Simulation summary

[DD-PBE0] a-InGaZnO (In:Ga:Zn = 2:1:1) with one O atom replaced by Cl, O site with d(O–Ga) = 1.84 Å, d(O–Zn) = 1.86 Å, d(O–In) = 2.14 Å in the defect-free cell (remark: a learned potential made the glass; not checked against measurements; one site in one model; includes a lasting rearrangement of the glass): energy change on filling the oxygen vacancy from ½Cl₂ (charge 0 before and +1 after, Fermi level at the conduction band edge, negative if favourable) = -2.00 eV, energy change on filling the oxygen vacancy from ½Cl₂ (charge +2 before and +1 after, Fermi level at the conduction band edge, negative if favourable) = -2.25 eV
[harmonic transition-state theory on rev-vdW-DF2] the reaction Al(CH3)3Cl* → Al(CH3)2Cl* + CH3* on Rh(111) (remark: this method missed its lab check on barriers; an earlier saddle may be higher): log₁₀(k_−1/s⁻¹), reverse step, per site with θ = 1 for each reacting adsorbate, T = 300 °C = 1.8
[HSE06 + Boltzmann transport with a constant relaxation time] Ga₅Pd₁₃ [C2/m, No. 12], r2SCAN-relaxed structure, b < c < a (remark: the same calculation in r2SCAN missed its lab check on Hall coefficients for a constant mean free path): orientationally averaged weak-field ordinary Hall coefficient at 295 K = -1.61 ×10⁻¹⁰ m³/C
[r²SCAN + T-matrix and Boltzmann transport] germanium, substitutional P (P(Ge)), 1×10²⁰ cm⁻³ of defects in the +1 charge state, neglecting phonon-carrier scattering (remark: this method missed its lab check on dopants that give free carriers): lattice thermal conductivity suppression (1 − κL/κL,0) at 300 K = 12 %, extra thermal resistivity at T = 300 K = 2.3 m K/kW
[RPBE ΔSCF on r²SCAN+rVV10 geometries] bare Ru(0001), Hf atom (in Cl3Hf; bonded to 3 Cl, and to 3 Ru of the surface) of the adsorbed product of the step HfCl4 → HfCl3* + Cl*, coverage 0.99 per nm² (remark: its lab check passed, but had no case like this; its calibration, in a metal, may not carry over; the product may have lower forms; less sure for a transition metal in a compound): Hf 4f7/2 binding energy (referenced to the Fermi level, calibrated to one measured line) = 15.49 eV
[RPBE//r²SCAN+rVV10] Ge(001) 2×1 surface without co-adsorbates, reaction H* + H* → H2(g) (recombinative desorption) at neighbouring atoms of two dimers in one row (Ge-H and Si-H), 2.56 nm² supercell (remark: not checked against measurements; includes a rearrangement after desorption): ΔE_des of the gaseous product = -0.18 eV
[rev-vdW-DF2] CoH(PF₃)* dissociation to Co(PF₃)* + H* at the (0001) surface of cobalt (remark: this method puts whole depositions too far uphill; a ligand is bound by another atom than usual; a bond is so stretched that an adsorbate may be little more than its pieces): reaction energy at infinite separation of the adsorbed species = -0.15 eV
[r²SCAN on HSE06 geometries] monoclinic hafnium oxide, defect pair of interstitial O and a Si dopant on a Hf site (Oᵢ–Si(Hf)), charge +1, spin 1/2, about C1 symmetry, nucleus: O with 4 Hf at 2.12 to 2.24 Å, 3.58 Å from the atom with the most spin (remark: in a test radical the isotropic part was over 25% off the all-electron value): isotropic ¹⁷O hyperfine constant A_iso = -6.24 MHz, anisotropic ¹⁷O hyperfine coupling constant b (A∥ = a + 2b) = -3.98 MHz